DFT results

(101)-oriented alpha-cristobalite SiO2 with 4.9 Q3 Si-OH surface sites per nm², band of the Si-O stretch of OH bonded to Si (mixed with the bend of OH bonded to Si; motion of the slab's own bonds; the lower in wavenumber of 2 such; 2 modes per cell) at the reacting site before the step O-SiMe3* + SiH2Cl2 → O-SiH2Cl* + SiMe3Cl (earlier: SiMe3(NMe2) binds at O-H and loses NMe2 as HNMe2), lateral cell size 1.6 nm² | DFT (PBEsol) (remark: not checked against measurements) | infrared intensity (per cell, field normal to the surface): 160 km/mol
otherwise H-terminated Si(001)-2×1, band of the bend of H bonded to Ge and Si (the higher in wavenumber of 2 such; one mode per cell) at the reacting site after the step Cl* + H* → HCl(g) (with both atoms from the first of two neighbouring top atoms that aren't dimerised (SiH-Cl and GeH-H); each site atom also has an outer H), lateral cell size 2.4 nm² | r2SCAN+rVV10 (remark: not checked against measurements; the product may have lower forms) | infrared intensity (per cell, field normal to the surface): 0.1 km/mol